Simulation summary

monoclinic MnPt2Se6 [C2/m], (20-1) surface by r2SCAN -> surface energy per unit area 0.0 J/m^2
cubic Pb3CdSe4 [Pm-3m], (310) surface by r2SCAN+rVV10 -> surface energy per unit area 0.4 J/m^2
Li5Zr3Se8 [R-3m], (01-15) surface by r2SCAN+rVV10 -> surface energy per unit area 0.6 J/m^2
AgCuZnSnSe4 [I-4], (213) surface by r2SCAN (remark: may be polar) -> surface energy per unit area 0.4 J/m^2
rhombohedral PbMgO3 [R3c], (11-20) surface by r2SCAN -> surface energy per unit area 1.3 J/m^2
cubic Ni7Pd [Fm-3m], (110) surface by r2SCAN -> surface energy per unit area 2.3 J/m^2
orthorhombic In2AlSb3 [Imm2], (132) surface by r2SCAN+rVV10 -> surface energy per unit area 0.6 J/m^2
tetragonal Li2SnSiS4 [I-42m], (100) surface by r2SCAN+rVV10 -> surface energy per unit area 0.6 J/m^2
orthorhombic ScNi4Si [Cmmm], (111) surface, no spin by r2SCAN -> surface energy per unit area 2.3 J/m^2
rhombohedral Ag3AsSe3 [R3c], (11-20) surface by r2SCAN -> surface energy per unit area 0.3 J/m^2
orthorhombic ZnBe2Te3 [Imm2], (312) surface by r2SCAN -> surface energy per unit area 0.4 J/m^2
trigonal Cd2MnTe3 [P3m1], (11-20) surface by r2SCAN+rVV10 -> surface energy per unit area 0.4 J/m^2
Rb2S [Pnma], (010) surface by r2SCAN -> surface energy per unit area 0.3 J/m^2
cubic TiFeSb [F-43m], (111) surface by r2SCAN -> surface energy per unit area 1.6 J/m^2
triclinic C7H2N2S2F3 [P-1], (111) surface by r2SCAN+rVV10 -> surface energy per unit area 0.1 J/m^2
orthorhombic FeCoB [Ima2], (233) surface by r2SCAN -> surface energy per unit area 2.8 J/m^2
hexagonal CoRu7 [P-6m2], (0001) surface by r2SCAN -> surface energy per unit area 2.7 J/m^2
rhombohedral Y3MoO6 [R-3], (11-20) surface by r2SCAN+U -> surface energy per unit area 1.5 J/m^2
tetragonal Ba3Bi2O6 [I4/mmm], (101) surface by r2SCAN -> surface energy per unit area 0.3 J/m^2
orthorhombic Zr3Zn11 [Immm], (031) surface by r2SCAN -> surface energy per unit area 1.6 J/m^2
trigonal FeCo3Al2 [P-3m1], (10-12) surface by r2SCAN -> surface energy per unit area 2.4 J/m^2
orthorhombic LiGe2N3 [Cmc21], (110) surface by r2SCAN -> surface energy per unit area 1.5 J/m^2
hexagonal RbMgBr3 [P63/mmc], (11-20) surface by r2SCAN+rVV10 -> surface energy per unit area 0.2 J/m^2
orthorhombic CaFeO3, (001) surface by r2SCAN -> surface energy per unit area 1.1 J/m^2